Q: What does evGW0@r²SCAN give for In3GaSe4 (space group R3m, rhombohedral) (under biaxial strain of -1.5% in the (0001) plane)?
A: The theoretical bandgap is 1.67 eV.

Task: estimate the HSE06 result for SrMoF6 (space group P312) (+1.6% biaxial strain in the (11-20) plane, other dimensions held) (remark: doubtful: the cells may differ in a second way, such as a distortion that only some of them made, so their differences needn't come from the stated change).
Answer: theoretical bandgap 2.36 eV

Q: What does vdW-DF-cx give for TaWMo2N4 (space group Pmm2, orthorhombic)?
A: The theoretical bandgap is 0.00 eV.

Q: What does PBEsol give for CsAsN2 (space group Fd-3m, cubic)?
A: The theoretical bandgap is 0.00 eV.